Crystal  Space group  System  Functional  Remark  Result
monoclinic HfO2  P21/c  zirconium-silicon pair (Zr(Hf)–Si(Hf)), charge +1, spin 1/2, about C1 symmetry, nucleus: Hf with 7 O at 2.05 to 2.23 Å, 2.18 Å from the atom with the most spin  PBEsol on HSE06 geometries  -  Voronoi spin population of the atom -0.004 electrons
ZrSiO4  I41/amd  Ca on Si's site  HSE06  this charge state isn't settled  shortest Ca–O bond length, q = +4 2.20 Å; distance of the Ca atom from the lattice site, charge +4 1.68 Å; shortest Ca–O bond length, q = +3 2.09 Å; distance of the Ca atom from the lattice site, charge +3 1.43 Å; shortest Ca–O bond length, q = +1 2.04 Å; distance of the Ca atom from the lattice site, charge +1 1.35 Å
3C-SiC  F-43m  B on C's site next to N on C's site, 3C polytype, charge +1, spin 1/2, about Cs symmetry, nucleus: Si with 3 C at 1.87 to 1.90 Å and 1 B at 1.98 Å, 1.98 Å from the atom with the most spin, mean of 2 alike  PBEsol on HSE06 geometries  -  Voronoi spin population of the atom 0.058 electrons
hydroxyl-covered hexagonal La2O3(0001) bearing 10.0 OH groups per square nanometer  -  Si atom (in Cl2HSi; bonded to H and 2 Cl, and to O of the surface) of reacted SiHCl3 (split into Cl2HSi (on O) and Cl (on La)), adsorbed at an areal density of 0.83/nm²  r2SCAN ΔSCF on r2SCAN+rVV10 geometries  not checked against measurements; one of several forms of this termination; the surface is metastable, as it has a lower form; other products may be lower; a little less sure, as it converged slowly  Si 2p3/2 core-level shift relative to Si bonded to H and 3 Cl in gas-phase SiHCl3 -3.15 eV; ΔEFS(Si 2p3/2) relative to Si bonded to H and 3 Cl in gaseous SiHCl3 -1.04 eV
clean β-Ga2O3 (010) surface  -  ordered monolayer of the carboxylic acid C7H6O2 (R-COOH → RCOO* + H*, R = phenyl, H* on a surface anion), molecules packed at 4.37 per nm², 3 to a cell  r2SCAN+rVV10 on rev-vdW-DF2 geometries  this kind of calculation missed its lab check; such changes were mostly too negative  work function change upon coating (vacuum level shift, no band bending) -2.16 eV
clean Cu2O(111) surface  -  surface Cu atom (bonded to O, and to O of the adsorbate; 0.6 Å below the adsorbate-free surface's top heavy atom) beside intact adsorbed iPrOH, adsorbed at an areal density of 0.81/nm²  r2SCAN+rVV10  another termination may be more stable; the surface is metastable, as it has a lower form; includes a rearrangement of the slab  Cu-O bond distance 1.85 Å; d(Cu–O_ads) 1.91 Å
bare Mo(110)  -  band of the Al-C stretch of CH3 bonded to Al and Mo (mixed with the Mo-C stretch of CH3 bonded to Al and Mo; one mode per cell) at the reacting site after the step AlHMe2 → AlMe2* + H*, 1.1 nm² cell  rev-vdW-DF2  the product may have lower forms  average length of the bonds undergoing the stretching vibration 2.099 Å
Si-N bond-breaking reaction in wet etching of silicon nitride (modeled as a Si(NHSiH3)2(NH2)-NH2 cluster) by aqueous OH⁻ with N(CH3)4⁺  -  3 additional explicit water molecules, 1 M preassociated etchant, associative pathway  ωB97M-V/SMD//B3LYP-D4  this method missed its lab check; the change with temperature is unreliable; ωB97M-V's Si-N barriers are far below those from measured etch rates  Gibbs free energy barrier at 80 °C (largest rise from the reactants or any preceding minimum) 61.4 kJ/mol; per-bond log10 TST rate (rate in s⁻¹) for 1 M preassociated etchant at T = 80 °C 3.8